DFT results

## monoclinic P21/c HfO₂ with 6.25% cation-site Al doping and 1.56% of O sites vacant for charge compensation, Hf₃₀Al₂O₆₃ SQS supercell, one configuration, matched to the polar phase's (001) plane at -1% biaxial strain, own lowest-energy orientation
GGA-PBEsol results
remark: not checked against measurements
mean static permittivity (at fixed strain): 17.7
static permittivity normal to the film (at fixed strain, with its long axis along the film's normal and its twofold axis in the film's plane): 15.4
mean optical permittivity: 4.88
lowest principal static permittivity (at fixed strain): 14.9
middle principal static permittivity (at fixed strain): 18.8
highest principal static permittivity (at fixed strain): 19.4